With HSE06 on r2SCAN geometries, we obtain for an In atom (neighbours O at 2.06, 2.09 and 2.09 Å; nearest metal Zn at 3.05 Å; 1.82 Å from the defect) with the most spin in its sphere at an O vacancy (charge +1; the missing O was bonded to 1 In, 1 Ga and 2 Zn; nearest metals In at 1.8 Å, Zn at 2.4 Å, Zn at 2.4 Å, Ga at 2.7 Å and Zn at 3.4 Å) in amorphous In-Ga-Zn-O (In:Ga:Zn = 1:1:2) (remark: not checked against measurements; a learned potential made the glass; this method's Ga and In couplings were 30 to 70% too small in two measured radicals; the isotropic part lacks core polarization; this form is never the stable one in HSE06) a ¹¹⁵In isotropic hyperfine coupling constant of 4816 MHz, a smallest-magnitude principal value of the ¹¹⁵In hyperfine tensor of 4699 MHz, a ¹¹⁵In HFCC (intermediate-magnitude principal component) of 4702 MHz and a principal ¹¹⁵In hyperfine coupling constant of greatest magnitude of 5046 MHz.
With LAK on r2SCAN geometries, we obtain for an In atom (neighbours O at 2.16, 2.23, 2.25, 2.32 and 2.34 Å; nearest metal Ga at 2.97 Å; 2.08 Å from the defect) with the most spin in its sphere at an O vacancy (charge +1; the missing O was bonded to 3 In and 1 Ga; nearest metals In at 2.1 Å, In at 2.3 Å, Ga at 2.7 Å, In at 2.8 Å and In at 3.6 Å) in amorphous phase of InGaZnO4 (270 K/ps quench) (remark: not checked against measurements; a learned potential made the glass; it may ionize in a larger cell; the isotropic part lacks core polarization; this form is never the stable one in HSE06) a ¹¹⁵In isotropic hyperfine coupling constant of 5251 MHz, a smallest-magnitude principal value of the ¹¹⁵In hyperfine tensor of 5170 MHz, a ¹¹⁵In HFCC (intermediate-magnitude principal component) of 5173 MHz and a principal ¹¹⁵In hyperfine coupling constant of greatest magnitude of 5411 MHz.
With LAK on r2SCAN geometries, we obtain for an In atom (neighbours O at 2.04, 2.08, 2.12 and 2.13 Å; nearest metal Zn at 3.07 Å; 2.02 Å from the defect) at an O vacancy (charge +1; the missing O was bonded to 3 In; nearest metals In at 2.0 Å, In at 2.0 Å, In at 2.2 Å, Zn at 3.2 Å and Zn at 3.2 Å) in In-Zn-O in the amorphous phase (In:Zn at. ratio 1:5) (remark: not checked against measurements; a learned potential made the glass; it may ionize in a larger cell; the isotropic part lacks core polarization; this form is never the stable one in HSE06) a ¹¹⁵In isotropic hyperfine coupling constant of 130 MHz, a smallest-magnitude principal value of the ¹¹⁵In hyperfine tensor of 118 MHz, a ¹¹⁵In HFCC (intermediate-magnitude principal component) of 122 MHz and a principal ¹¹⁵In hyperfine coupling constant of greatest magnitude of 151 MHz.
With HSE06 on r2SCAN geometries, we obtain for an In atom (neighbours O at 2.00, 2.05, 2.13 and 2.18 Å; nearest metal Zn at 3.15 Å; 2.49 Å from the defect) at an O vacancy (charge +1; the missing O was bonded to 1 In and 3 Zn; nearest metals Zn at 1.5 Å, Zn at 2.1 Å, In at 2.5 Å, Zn at 3.5 Å and Ga at 3.6 Å) in amorphous In-Ga-Zn-O (In:Ga:Zn = 2:1:2) (remark: not checked against measurements; a learned potential made the glass; it may ionize in a larger cell; this method's Ga and In couplings were 30 to 70% too small in two measured radicals; the isotropic part lacks core polarization; this form is never the stable one in HSE06) a ¹¹⁵In isotropic hyperfine coupling constant of 371 MHz, a smallest-magnitude principal value of the ¹¹⁵In hyperfine tensor of 349 MHz, a ¹¹⁵In HFCC (intermediate-magnitude principal component) of 353 MHz and a principal ¹¹⁵In hyperfine coupling constant of greatest magnitude of 410 MHz.
Calculations on an In atom (neighbours O at 2.09, 2.14, 2.15 and 2.23 Å; nearest metal In at 3.17 Å; 1.87 Å from the defect) with the most spin in its sphere at an O vacancy (charge +1; the missing O was bonded to 3 In; nearest metals In at 1.9 Å, In at 2.0 Å, In at 2.9 Å, In at 3.6 Å and In at 3.7 Å) in In2O3 with an amorphous structure with r²SCAN (remark: not checked against measurements; a learned potential made the glass; it may ionize in a larger cell; this method's Ga and In couplings were 30 to 70% too small in two measured radicals; the isotropic part lacks core polarization; this form is never the stable one in HSE06) yield a ¹¹⁵In isotropic hyperfine coupling constant of 2247 MHz, a smallest-magnitude principal value of the ¹¹⁵In hyperfine tensor of 2195 MHz, a ¹¹⁵In HFCC (intermediate-magnitude principal component) of 2196 MHz and a principal ¹¹⁵In hyperfine coupling constant of greatest magnitude of 2349 MHz.
Calculations on an In atom (neighbours O at 2.11, 2.15, 2.26, 2.31 and 2.38 Å; nearest metal Zn at 2.92 Å; 5.19 Å from the defect) with the most spin in its sphere at an O vacancy holding one H (charge 0; as H on metal; the missing O was bonded to 2 In and 2 Zn; nearest metals In at 2.0 Å, Zn at 2.1 Å, In at 2.2 Å, Zn at 2.3 Å and Zn at 3.0 Å) in amorphous In-Zn oxide (In:Zn = 1:1) with r²SCAN (remark: not checked against measurements; a learned potential made the glass; it may ionize in a larger cell; this method's Ga and In couplings were 30 to 70% too small in two measured radicals; the isotropic part lacks core polarization; this form is never the stable one in HSE06) yield a ¹¹⁵In isotropic hyperfine coupling constant of 1910 MHz, a smallest-magnitude principal value of the ¹¹⁵In hyperfine tensor of 1840 MHz, a ¹¹⁵In HFCC (intermediate-magnitude principal component) of 1846 MHz and a principal ¹¹⁵In hyperfine coupling constant of greatest magnitude of 2043 MHz.
With r²SCAN, we obtain for an In atom (neighbours O at 2.07, 2.09, 2.13, 2.13, 2.21 and 2.53 Å; nearest metal Ga at 3.01 Å; 3.4 Å from the defect) at an O vacancy (charge +1; the missing O was bonded to 3 Ga; nearest metals Ga at 1.9 Å, Ga at 2.0 Å, Ga at 2.5 Å, In at 3.2 Å and Ga at 3.3 Å) in In-Ga-O in the amorphous phase (In:Ga at. ratio 1:2) (remark: not checked against measurements; a learned potential made the glass; it may ionize in a larger cell; this method's Ga and In couplings were 30 to 70% too small in two measured radicals; the isotropic part lacks core polarization; this form is never the stable one in HSE06) a ¹¹⁵In isotropic hyperfine coupling constant of 102 MHz, a smallest-magnitude principal value of the ¹¹⁵In hyperfine tensor of 100 MHz, a ¹¹⁵In HFCC (intermediate-magnitude principal component) of 101 MHz and a principal ¹¹⁵In hyperfine coupling constant of greatest magnitude of 105 MHz.
With r²SCAN, we obtain for an In atom (neighbours O at 2.04, 2.10, 2.17, 2.25, 2.25 and 2.34 Å; nearest metal Zn at 2.98 Å; 3.95 Å from the defect) at an O vacancy holding two H (charge +1; as two H on metals; the missing O was bonded to 4 In and 1 Zn; nearest metals Zn at 1.9 Å, In at 2.4 Å, In at 2.6 Å, In at 2.8 Å and In at 2.8 Å) in amorphous In-Zn oxide (In:Zn = 5:1) (remark: a learned potential made the glass; the structure isn't a minimum in HSE06; this method's Ga and In couplings were 30 to 70% too small in two measured radicals; the isotropic part lacks core polarization; this form is never the stable one in HSE06) a ¹¹⁵In isotropic hyperfine coupling constant of -21.1 MHz, a smallest-magnitude principal value of the ¹¹⁵In hyperfine tensor of -20.6 MHz, a ¹¹⁵In HFCC (intermediate-magnitude principal component) of -21.0 MHz and a principal ¹¹⁵In hyperfine coupling constant of greatest magnitude of -21.7 MHz.
Calculations on an In atom (neighbours O at 2.07, 2.10, 2.13, 2.17, 2.19 and 2.37 Å; nearest metal Ga at 3.09 Å; 5.01 Å from the defect) at an O vacancy (charge +1; the missing O was bonded to 3 In and 1 Ga; nearest metals In at 2.1 Å, In at 2.1 Å, Ga at 2.4 Å, In at 2.6 Å and In at 3.6 Å) in In-Ga-O in the amorphous phase (In:Ga at. ratio 3:1) with r²SCAN (remark: not checked against measurements; a learned potential made the glass; it may ionize in a larger cell; this method's Ga and In couplings were 30 to 70% too small in two measured radicals; the isotropic part lacks core polarization; this form is never the stable one in HSE06) yield a ¹¹⁵In isotropic hyperfine coupling constant of 111 MHz, a smallest-magnitude principal value of the ¹¹⁵In hyperfine tensor of 108 MHz, a ¹¹⁵In HFCC (intermediate-magnitude principal component) of 108 MHz and a principal ¹¹⁵In hyperfine coupling constant of greatest magnitude of 117 MHz.
With HSE06 on r2SCAN geometries, we obtain for an In atom (neighbours O at 2.08, 2.11, 2.13, 2.20 and 2.34 Å; H at 2.01 Å; nearest metal Zn at 3.12 Å; 2.01 Å from the defect) at an O vacancy holding two H (charge +1; as two H on metals; the missing O was bonded to 2 In, 1 Ga and 1 Zn; nearest metals In at 2.1 Å, In at 2.1 Å, Ga at 2.3 Å, Zn at 2.8 Å and Ga at 3.3 Å) in amorphous In-Ga-Zn-O (In:Ga:Zn = 3:1:2) (remark: a learned potential made the glass; this method's Ga and In couplings were 30 to 70% too small in two measured radicals; the isotropic part lacks core polarization; this form is never the stable one in HSE06) a ¹¹⁵In isotropic hyperfine coupling constant of -48.0 MHz, a smallest-magnitude principal value of the ¹¹⁵In hyperfine tensor of -46.0 MHz, a ¹¹⁵In HFCC (intermediate-magnitude principal component) of -48.1 MHz and a principal ¹¹⁵In hyperfine coupling constant of greatest magnitude of -49.9 MHz.
Calculations on an In atom (neighbours O at 2.08, 2.15, 2.17, 2.17 and 2.25 Å; nearest metal Zn at 3.04 Å; 5.01 Å from the defect) at an O vacancy (charge +1; the missing O was bonded to 1 In and 2 Zn; nearest metals In at 2.0 Å, Zn at 2.5 Å, Zn at 2.9 Å, Zn at 2.9 Å and Zn at 3.0 Å) in amorphous In-Ga-Zn oxide (In:Ga:Zn = 1:3:6) with LAK on r2SCAN geometries (remark: not checked against measurements; a learned potential made the glass; it may ionize in a larger cell; the isotropic part lacks core polarization; this form is never the stable one in HSE06) yield a ¹¹⁵In isotropic hyperfine coupling constant of 227 MHz, a smallest-magnitude principal value of the ¹¹⁵In hyperfine tensor of 220 MHz, a ¹¹⁵In HFCC (intermediate-magnitude principal component) of 220 MHz and a principal ¹¹⁵In hyperfine coupling constant of greatest magnitude of 241 MHz.
With LAK on r2SCAN geometries, we obtain for an In atom (neighbours O at 2.04, 2.06, 2.11, 2.22 and 2.36 Å; nearest metal Ga at 3.17 Å; 2.56 Å from the defect) at an O vacancy (charge +1; the missing O was bonded to 1 In, 1 Ga and 1 Zn; nearest metals Ga at 1.9 Å, Zn at 2.5 Å, In at 2.6 Å, In at 3.1 Å and Ga at 3.4 Å) in amorphous In-Ga-Zn oxide (In:Ga:Zn = 3:2:1) (remark: not checked against measurements; a learned potential made the glass; it may ionize in a larger cell; the isotropic part lacks core polarization; this form is never the stable one in HSE06) a ¹¹⁵In isotropic hyperfine coupling constant of 78.0 MHz, a smallest-magnitude principal value of the ¹¹⁵In hyperfine tensor of 76.0 MHz, a ¹¹⁵In HFCC (intermediate-magnitude principal component) of 77.0 MHz and a principal ¹¹⁵In hyperfine coupling constant of greatest magnitude of 81.0 MHz.
With HSE06 on r2SCAN geometries, we obtain for an In atom (neighbours O at 2.03, 2.07, 2.16, 2.19 and 2.21 Å; nearest metal Ga at 2.96 Å; 2.46 Å from the defect) at an O vacancy (charge +1; the missing O was bonded to 4 In; nearest metals In at 2.1 Å, In at 2.2 Å, In at 2.4 Å, In at 2.5 Å and Ga at 3.4 Å) in In-Ga-O in the amorphous phase (In:Ga at. ratio 2:1) (remark: not checked against measurements; a learned potential made the glass; it may ionize in a larger cell; this method's Ga and In couplings were 30 to 70% too small in two measured radicals; the isotropic part lacks core polarization; this form is never the stable one in HSE06) a ¹¹⁵In isotropic hyperfine coupling constant of 249 MHz, a smallest-magnitude principal value of the ¹¹⁵In hyperfine tensor of 243 MHz, a ¹¹⁵In HFCC (intermediate-magnitude principal component) of 243 MHz and a principal ¹¹⁵In hyperfine coupling constant of greatest magnitude of 261 MHz.
With LAK on r2SCAN geometries, we obtain for an In atom (neighbours O at 2.16, 2.17, 2.20, 2.24, 2.37 and 2.46 Å; nearest metal In at 3.08 Å; 5.22 Å from the defect) at an O vacancy (charge +1; the missing O was bonded to 2 In and 2 Ga; nearest metals Ga at 1.9 Å, In at 2.0 Å, In at 2.6 Å, Ga at 2.7 Å and Zn at 3.0 Å) in amorphous In-Ga-Zn-O (In:Ga:Zn = 2:3:1) (remark: not checked against measurements; a learned potential made the glass; the isotropic part lacks core polarization; this form is never the stable one in HSE06) a ¹¹⁵In isotropic hyperfine coupling constant of 26.7 MHz, a smallest-magnitude principal value of the ¹¹⁵In hyperfine tensor of 25.8 MHz, a ¹¹⁵In HFCC (intermediate-magnitude principal component) of 25.9 MHz and a principal ¹¹⁵In hyperfine coupling constant of greatest magnitude of 28.2 MHz.
With r²SCAN, we obtain for an In atom (neighbours O at 2.10, 2.16, 2.16, 2.16, 2.27 and 2.28 Å; nearest metal Ga at 3.26 Å; 5.2 Å from the defect) at an O vacancy (charge +1; the missing O was bonded to 1 In and 2 Ga; nearest metals Ga at 1.7 Å, In at 2.0 Å, Ga at 2.4 Å, Zn at 2.7 Å and Ga at 3.6 Å) in amorphous In-Ga-Zn oxide (In:Ga:Zn = 1:2:1) (remark: not checked against measurements; a learned potential made the glass; this method's Ga and In couplings were 30 to 70% too small in two measured radicals; the isotropic part lacks core polarization; this form is never the stable one in HSE06) a ¹¹⁵In isotropic hyperfine coupling constant of 45.0 MHz, a smallest-magnitude principal value of the ¹¹⁵In hyperfine tensor of 42.4 MHz, a ¹¹⁵In HFCC (intermediate-magnitude principal component) of 42.8 MHz and a principal ¹¹⁵In hyperfine coupling constant of greatest magnitude of 50.0 MHz.
With r²SCAN, we obtain for an In atom (neighbours O at 2.07, 2.07, 2.16, 2.19 and 2.37 Å; nearest metal In at 3.31 Å; 2.62 Å from the defect) at an O vacancy (charge +1; the missing O was bonded to 4 In; nearest metals In at 2.1 Å, In at 2.2 Å, In at 2.6 Å, In at 2.6 Å and In at 3.7 Å) in amorphous In-Ga-Zn oxide (In:Ga:Zn = 3:1:1) (remark: not checked against measurements; a learned potential made the glass; it may ionize in a larger cell; this method's Ga and In couplings were 30 to 70% too small in two measured radicals; the isotropic part lacks core polarization; this form is never the stable one in HSE06) a ¹¹⁵In isotropic hyperfine coupling constant of 144 MHz, a smallest-magnitude principal value of the ¹¹⁵In hyperfine tensor of 141 MHz, a ¹¹⁵In HFCC (intermediate-magnitude principal component) of 142 MHz and a principal ¹¹⁵In hyperfine coupling constant of greatest magnitude of 147 MHz.